| formula | symmetry | functional | result |
|---|---|---|---|
| Mg2NiO3 | C2/m, #12 | r²SCAN+U | phonon mean free path at 50% cumulative lattice thermal conductivity at room temperature (BTE, r2SCAN+U) 87.4 nm; r2SCAN+U BTE 4ph share of heat-carrying phonon scattering at room temperature 5.2 % |
| Fe2CoAl | Immm, #71 | r²SCAN | formation energy per atom -0.24 eV atom⁻¹ |